Computed values

## ZnPtBa (space group P-6m2, no. 187), (11-20) face, 17.5 Å slab
DFT-PBEsol results
surface energy: 0.8 J/m²

## Sn6V6Y (space group P6/mmm, no. 191), In-on-Sn substitution (In_Sn) (6-fold site), doped with 5.56% indium
DFT-PBEsol results
average DOS within approximately ±0.4 eV of the Fermi level: 0.653 states/eV per atom